According to PBE+D3(BJ), TaMoS4 (C2/m) (+1.5% uniaxial strain along [010]) has a longest distance from S to its first shell of neighbours of 2.453 Å and a mean transverse strain of -0.249 %.
According to PBE+U, Mg4MnO6 (R-3c, No. 167) has a lattice constant a of 8.822 Å and a lattice constant c of 10.21 Å.
At the PBE level, SiC (P3m1) (-1.5% biaxial strain in the (0001) plane) shows a static permittivity of 10.3. In the lab, unstrained SiC (α, P63mc) shows a static permittivity of 9.7 (298 K).
According to PBEsol, perovskite RbMnF3 (Pm-3m, No. 221) (+1% biaxial strain in the (001) plane) has a mean electron mass of 0.47 m_e.